RuCu2Al6 (I4/mmm) was studied in PBE+D2, where its density of states within about 0.2 eV of the Fermi level equals 0.397 states/eV per atom. Within DFT (PBE), monoclinic Si4TaW (C2/m) (+2.4% biaxial strain in the (010) plane, other dimensions held) is found to have a density of states within about 0.2 eV of the Fermi level of 0.268 states/eV per atom, an energy relative to the unstrained cell of 22.57 meV/atom and a mean in-plane stress, positive in tension of 10.24 GPa. Within AM05, cubic Ag2Li (Fd-3m) (+2% biaxial strain in the (001) plane) is found to have a density of states within about 0.2 eV of the Fermi level of 0.314 states/eV per atom. Within DFT (PBEsol), B2 AuZn is found to have a density of states within about 0.2 eV of the Fermi level of 0.233 states/eV per atom and a mean Fermi velocity of 15.22 10⁵ m/s. Within LAK, tetragonal CaHf2MgP4 (P4/mmm) (remark: doubtful) is found to have a density of states within about 0.2 eV of the Fermi level of 0.180 states/eV per atom. tetragonal rutile O2V was studied in vdW-DF2, where its density of states within about 0.2 eV of the Fermi level equals 0.469 states/eV per atom, its spin polarisation near the Fermi level equals 97.85 % and its largest spin moment on one atom equals 1.016 μB. orthorhombic CrKLaO3 (Imm2) (on the lattice of KYCrO3) was studied in r2SCAN meta-GGA, where its density of states within about 0.2 eV of the Fermi level equals 0.277 states/eV per atom, its spin polarisation near the Fermi level equals 35.13 % and its largest spin moment on one atom equals 2.395 μB. tetragonal CoNiPdPt (P4mm) was studied in WC, where its density of states within about 0.2 eV of the Fermi level equals 1.175 states/eV per atom, its mean Fermi velocity equals 3.211 10⁵ m/s, its spin polarisation near the Fermi level equals -62.84 % and its largest spin moment on one atom equals 1.976 μB. Within r2SCAN meta-GGA, hexagonal N2NbZr (P-6m2) is found to have a density of states within about 0.2 eV of the Fermi level of 0.385 states/eV per atom and a mean Fermi velocity of 4.157 10⁵ m/s. Within DFT-LDA, TiSi (Cmmm) (+1% uniaxial strain along [001]) is found to have a density of states within about 0.2 eV of the Fermi level of 0.547 states/eV per atom, an energy relative to the unstrained cell of 0.681 meV/atom and a uniaxial stress, positive in tension of 1.839 GPa. Within DFT (PBEsol), rhombohedral AuPd4 (R-3m) is found to have a density of states within about 0.2 eV of the Fermi level of 1.678 states/eV per atom. tetragonal Ni2Si2Y (I4/mmm) was studied in r²SCAN+rVV10, where its density of states within about 0.2 eV of the Fermi level equals 0.583 states/eV per atom. Within PBE+D3(BJ), orthorhombic AsB4N3 (Pmm2) (+0.5% biaxial strain in the (100) plane) is found to have a density of states within about 0.2 eV of the Fermi level of 0.049 states/eV per atom. NiAs-type MoN (P63/mmc) (+0.75% biaxial strain in the (11-20) plane) was studied in rSCAN, where its density of states within about 0.2 eV of the Fermi level equals 0.472 states/eV per atom and its mean Fermi velocity equals 6.945 10⁵ m/s. Within DFT (PBEsol), B2 AuMg (Pm-3m) is found to have a density of states within about 0.2 eV of the Fermi level of 0.289 states/eV per atom and a mean Fermi velocity of 13.34 10⁵ m/s. rhombohedral N2WZr (R-3m) was studied in DFT (PBE), where its density of states within about 0.2 eV of the Fermi level equals 0.455 states/eV per atom. rhombohedral Au2ClI (R-3m) was studied in DFT-LDA, where its density of states within about 0.2 eV of the Fermi level equals 0.397 states/eV per atom and its mean Fermi velocity equals 4.577 10⁵ m/s. monoclinic Ge2NiPd (P21/m) (+3% biaxial strain in the (010) plane, other dimensions held) was studied in DFT (PBEsol), where its density of states within about 0.2 eV of the Fermi level equals 0.377 states/eV per atom, its energy relative to the unstrained cell equals 22.95 meV/atom and its mean in-plane stress, positive in tension equals 8.152 GPa. Within DFT (PBEsol), trigonal HfN3TiZr (P3m1) (-1.5% biaxial strain in the (0001) plane) (remark: doubtful: the k-mesh, or the interpolation on it, may be too coarse) is found to have a density of states within about 0.2 eV of the Fermi level of 0.333 states/eV per atom. trigonal CSi3 (P-3m1) was studied in SCAN, where its density of states within about 0.2 eV of the Fermi level equals 0.146 states/eV per atom. Within DFT (PBEsol), C15 Laves phase BaPd2 (Fd-3m) (+0.8% biaxial strain in the (001) plane) (remark: doubtful) is found to have a density of states within about 0.2 eV of the Fermi level of 0.231 states/eV per atom. Within DFT-LDA, hexagonal Pt2Si (P63/mmc) (at 3 GPa) is found to have a density of states within about 0.2 eV of the Fermi level of 0.430 states/eV per atom. Within DFT-LDA, cubic C3GeTa4 (P-43m) is found to have a density of states within about 0.2 eV of the Fermi level of 0.363 states/eV per atom, an elastic constant C11 of 262.9 GPa, an elastic constant C12 of 153.1 GPa and an elastic constant C44 of -2.85 GPa. Within DFT (PBE), cubic AgAu (Pm-3m) is found to have a density of states within about 0.2 eV of the Fermi level of 0.290 states/eV per atom and an energy relative to the CuPt type structure of 27.34 meV/atom.